{"compound": "Zr3Ti5Re (012)", "space_group": "P1, triclinic", "method": "r2SCAN meta-GGA", "surface energy [J/m²]": 1.9}
{"compound": "Hf3BN2 (010)", "space_group": "Immm, orthorhombic", "method": "r2SCAN meta-GGA", "surface energy [J/m²]": 1.7}
{"compound": "CdBrCl (11-20)", "space_group": "R3m, rhombohedral", "method": "r2SCAN+rVV10", "surface energy [J/m²]": 0.4}
{"compound": "ZrNbCuSi2As2", "space_group": "P4/nmm", "system": "(001) surface", "method": "r2SCAN meta-GGA", "surface energy [J/m²]": 0.9}
{"compound": "ordered GeAs1.5P0.5 (11-2)", "space_group": "Cm, monoclinic", "method": "r2SCAN meta-GGA", "surface energy [J/m²]": 0.5}
{"compound": "Ti4Be2C5", "space_group": "P-3m1", "system": "(01-13) surface", "method": "r2SCAN meta-GGA", "surface energy [J/m²]": 1.8}
{"compound": "C40 VSi2", "space_group": "P6422", "system": "(11-20) surface", "method": "GGA-PBEsol", "surface energy [J/m²]": 2.4}
{"compound": "KHTe", "space_group": "Pbca", "system": "(001) surface", "method": "r2SCAN+rVV10", "surface energy [J/m²]": 0.1}
{"compound": "Ta5W2Mo2B2 (131)", "space_group": "Cmmm, orthorhombic", "method": "r2SCAN meta-GGA", "surface energy [J/m²]": 3.2}
{"compound": "Bi8SiF6 (211)", "space_group": "P422, tetragonal", "method": "r2SCAN meta-GGA", "remark": "perhaps lowered by a distortion", "surface energy [J/m²]": 0.1}
{"compound": "Bi3S4Cl", "space_group": "P21/m", "system": "(101) surface", "method": "r2SCAN meta-GGA", "surface energy [J/m²]": 0.2}
{"compound": "TmPdSn", "space_group": "Pnma", "system": "(210) surface", "method": "r2SCAN meta-GGA", "surface energy [J/m²]": 1.2}